First-principles data

the reaction MoO2F2* → MoOF2* + O* on Mo(110) precovered with 10.7 Si per nm², 1.12 nm² cell
functional: RPBE//rev-vdW-DF2
remark: the surface itself rearranges; an adsorbed state may be short-lived; the barrier may be too high, as the path starts above the reactants' lowest state
E_TS − E_IS, with the adsorbed reactant as initial state: 1.12 eV

In-Zn-O in the amorphous phase (In:Zn at. ratio 1:5), In atom (bonded to 6 O; 3.60 Å from the defect) at an O vacancy holding one H (charge +1; as H on metal; the missing O was bonded to 4 Zn; nearest metals Zn at 1.9 Å, Zn at 2.0 Å, Zn at 2.0 Å, Zn at 2.6 Å and In at 3.0 Å)
functional: r2SCAN
remark: such values missed their lab check, which had only other elements; a learned potential made the glass
¹¹⁵In nuclear quadrupole coupling constant (C_Q): -101 MHz
η_Q: 0.87

Al vacancy near the interface of pseudomorphic Al0.5Ga0.5N on GaN(0001), GaN (000-1) N-face against Al0.5Ga0.5N, interface 2, 6.0 Å into Al0.5Ga0.5N, site bonded to 4 N
functional: TASK
remark: one site in one model; one charge is only metastable; the defect moves or rebonds away from this site; a broken-symmetry spin state; the same calculation in HSE06 missed its lab check
+2/+1 trap level above the GaN valence band edge: -0.37 eV

Si-doped In2O3 (Ia-3, 4.8×10²⁰ cm⁻³, 1.56% of In sites substituted), neutral impurity under periodic boundary conditions, site surrounded by 6 O, site-symmetry group -3, cell held at the undoped r2SCAN lattice, without spin-orbit coupling
functional: LAK on r²SCAN geometries
remark: not checked against measurements; another form is close in energy, and other methods may prefer it
electron–dopant coupling strength (RMS matrix element × cell volume, Δk = 0.54 Å⁻¹, 0.99 eV from the CB edge): 5 eV Å³

As vacancy near the interface of pseudomorphic Al0.25Ga0.75As on GaAs(001), 5.0 Å into Al0.25Ga0.75As from interface 1, local environment 1 Al + 3 Ga
functional: HISS
remark: one site in one model; a metastable level in HSE06; includes a wider rearrangement of the stack; not converged with the cell's size; the same calculation in HSE06 missed its lab check
-1/-2 trap level above the GaAs valence band edge: 1.40 eV

VN [P-6m2], Rh migration by the vacancy mechanism, on V's site, paired with a vacancy of V
functional: r2SCAN
remark: this method missed its lab check
diffusion activation energy at constant vacancy concentration: 2.10 eV

ZnO, Ag_Zn–Va_Zn complex, charge state -1
functional: r2SCAN
remark: such values missed their lab check, which had only other elements
Zn 2p core-electron binding energy shift ΔCEBE referenced to defect-free bulk (initial-state model, mean of 2 atoms at a distance of 2.8 Å from the defect centre): -0.31 eV
Zn 2p core-electron binding energy shift ΔCEBE referenced to defect-free bulk (initial-state model, mean of 2 atoms at a distance of 3.4 Å from the defect centre): -0.48 eV
Zn 2p binding energy shift from the defect-free crystal in the initial-state approximation, for one atom 3.8 Å from the defect centre (lower value of 2 site types at this distance): -0.65 eV
average initial-state Zn 2p core-level shift (CLS, binding-energy scale) from pristine bulk for 2 atoms in the shell 3.8 Å from the defect center, higher in value of the shell's 2 environments: -0.42 eV
Zn 2p binding energy shift relative to defect-free bulk in the initial-state approximation (single atom 4.2 Å from the defect centre): -0.65 eV
Zn 2p binding energy shift relative to defect-free bulk in the initial-state approximation (single atom 4.3 Å from the defect centre): -0.65 eV

alpha-AlF3 [R-3c], interstitial Ni
functional: HSE06
remark: a lower state may be missing; less sure for a partly filled d or f shell; the host's gap may be too narrow; this method missed its lab check
(+1/−1) charge transition level below the CBM: 1.75 eV
(−1/−2) charge transition level below the CBM: 0.57 eV

metathesis reaction NbF5 + GeH4 → NbHF4 + GeH3F in the gas phase
functional: ωB97M-V//ωB97X-D3(BJ)
Eckart transmission coefficient for the highest-energy transition state at 100 °C: 1
Eckart transmission coefficient for the highest-energy transition state at 200 °C: 1
Eckart transmission coefficient for the highest-energy transition state at 300 °C: 1
Eckart transmission coefficient for the highest-energy transition state at 400 °C: 1

NO on the Ru(0001) surface at a trimethylenemethane precoverage of 2.9 nm⁻², 1.02 nm² cell, tmm: trimethylenemethane
functional: r²SCAN+rVV10//rev-vdW-DF2
remark: the same calculation in rev-vdW-DF2 missed its lab check on clean surfaces
ΔE_ads (negative for stable adsorption): -2.89 eV
E_ads − E_ads(clean surface), positive if weaker: 0.01 eV

the reaction (CH3)2NNH2* → CH3N(CH2)NH2* + H* on Rh(111) precovered with 1.3 hfac per nm², 1.57 nm² cell, hfac: hexafluoroacetylacetonate
functional: harmonic transition-state theory on rev-vdW-DF2
remark: this method missed its lab check on clean surfaces' barriers; any barrier to entering the layer is left out; may be too fast, as any rise to the separated fragments isn't counted
log10 of the reactive sticking coefficient at 300 °C, neglecting site blocking by the layer: 0.0

*CHCCCHCO → *CHCCCHC + *O over Ir(100)
functional: r²SCAN+rVV10//rev-vdW-DF2
remark: not checked against measurements
ΔE_rxn (species adsorbed separately): 0.19 eV

a-InGaZnO (In:Ga:Zn = 1:3:6), O atom (bonded to 2 Ga and 1 Zn; 3.71 Å from the defect) at interstitial H (charge +1; as a hydroxyl; nearest metals Ga at 2.4 Å, Zn at 2.6 Å, Zn at 2.6 Å, Ga at 2.8 Å and Zn at 3.1 Å)
functional: r2SCAN
remark: not checked against measurements; a learned potential made the glass; without the cell's charged background, about 0.2 eV higher per unit of positive charge; with the core hole its sign may differ
initial-state ΔBE(O 1s) vs. the O mean in the defect-free film: 0.66 eV
initial-state O 1s core-level binding energy shift relative to the same atom in the defect-free structure: 0.12 eV

gaseous GeH3(NHtBu), name: (tert-butylamino)germane
functional: G0W0@ωB97X-D3(BJ)//ωB97X-D3(BJ)
E_B of occupied level 1 (numbered from the HOMO, degenerate levels grouped): 8.9 eV
E_B of occupied level 2 (numbered from the HOMO, degenerate levels grouped): 11.5 eV
E_B of occupied level 3 (numbered from the HOMO, degenerate levels grouped): 11.9 eV
E_B of occupied level 4 (numbered from the HOMO, degenerate levels grouped): 12.1 eV
E_B of occupied level 5 (numbered from the HOMO, degenerate levels grouped): 12.3 eV
E_B of occupied level 6 (numbered from the HOMO, degenerate levels grouped): 12.7 eV

α-cristobalite SiO2(101) surface with 4.9 single silanol groups per nm², band of the Hf-O stretch of O bonded to Hf and Mg (one mode per cell) at the reacting site after the step Mg-O-H* + Hf(NMe2)4 → Mg-O-Hf(NMe2)3* + HNMe2 (earlier: MgCp2 binds at O-H and loses Cp as CpH, then H2O replaces the grafted group's Cp with OH, releasing CpH), slab model with a cell area of 1.6 nm²
functional: PBEsol
remark: not checked against measurements; the product may have lower forms; rough, from few k-points
IR intensity per cell summed over both in-plane directions: 230 km/mol

beta-Si3N4, Se_N center, charge -2, spin 1/2, on the N site with 3 Si at a mean 1.74 Å, about C1 symmetry, nucleus: Si with 3 N at 1.79 to 1.86 Å, 1 Se at 2.36 Å and 1 Si at 2.45 Å, 2.99 Å from the atom with the most spin
functional: DD-PBE0 on HSE06 geometries
remark: this charge is never the stable one; the isotropic part lacks core polarization
isotropic ²⁹Si hyperfine parameter A_iso: -127 MHz
anisotropic part b of the silicon-29 hyperfine interaction (where A∥ = a + 2b): -10.0 MHz

h-BN-like AlN with 6.25% Si and 2.08% compensating vacancies on the cation sublattice, constrained to be planar, epitaxially strained to the (0001) plane of the wurtzite phase at +3% biaxial strain, single Al44Si3N48 SQS
functional: PBEsol
remark: the same calculation in HSE06 missed its lab check
calculated bandgap (counting any defect levels): 3.16 eV

O dangling bond (backed by two Hf) with F in place of the O near the interface of amorphous HfO2 on monolayer WS2, in the amorphous HfO2, 1.2 Å away from interface 1
functional: HISS
remark: one site in one model; shallow levels aren't counted
charge state stable throughout the bandgap of single-layer WS2: 0.00 e

first reaction intermediate formed when HBr breaks the W-O bond of WO2(OH)-OWO2OH (a model cluster for WO3) in water, 3 further explicit waters, etchant at 1 mol/L, its parts already together, a path on which the metal first binds the new group; at this point: with the bond whole and a new group other than water on the metal
functional: ωB97M-V/SMD//B3LYP-D4
WBI(W–O_leaving): 0.82
central W atomic charge (IAO): 1.91 e
IAO charge q(O) of the leaving atom: -0.81 e
Wiberg bond index of the newly formed W–Br bond: 0.60

aqueous-phase scission of the germanium–oxygen bond in Ge(OH)3-OGe(OH)3 (a molecular model for GeO2) by the OH⁻ ion, 1 extra explicit H2O, etchant concentration 1 mol/L, stepwise via adduct
functional: ωB97M-V/SMD//B3LYP-D4
remark: this method missed its lab check; the change with temperature is unreliable; with so few waters the barrier may be far off
Gibbs energy of activation at 80 °C taken as the largest increase from the reactants or any preceding minimum: 36.9 kJ mol⁻¹
per-bond log10 TST rate (rate in s⁻¹) for 1 M etchant at T = 80 °C: 7.4

one Ag adatom at the A step of Ni(111), the step with a square microfacet
functional: transition-state theory on RPBE
remark: the same calculation in r2SCAN+rVV10 missed its lab check on barriers; only a scale, as the barrier is under 3 kT
per-path rate constant for hopping along the foot of the step at 400 °C: 1.1e+11 s⁻¹

baddeleyite-type HfO2, In_Hf–Nb_Hf complex, charge +1, spin 1/2, about C1 symmetry, nucleus: Hf with 7 O at 2.04 to 2.20 Å, 2.14 Å from the atom with the most spin
functional: PBEsol on HSE06 geometries
local spin population from Voronoi analysis: -0.011 electrons

wurtzite ZnO with Y on 8.33% of the cation sites and compensating vacancies on 4.17% of the cation sites, stress-free, one quasi-random Zn42Y4O48 cell, uniform polarization reversal through the layered hexagonal structure
functional: r²SCAN+rVV10
remark: not checked against measurements
barrier height for polarization switching: 110.6 meV per formula unit
energy of the switched state referenced to the as-built state, dopants staying on the same sites: 0.3 meV per formula unit

C-type Y2O3, Sc_Y center, charge-state-specific ground-state geometry
functional: DD-r²SCAN
remark: the supercell may bias an open shell's anisotropy; not checked against measurements
lowest principal value of the defect elastic dipole, q = +1, Fermi energy at the valence-band maximum (expansion positive): -7.5 eV
P_2 (principal elastic dipole components ordered P_1 ≤ P_2 ≤ P_3, positive = expansive), q = +1, E_F = E_VBM: -5.9 eV
highest elastic dipole principal value for the defect with charge +1, Fermi level at the top of the valence band (expansion positive): -3.5 eV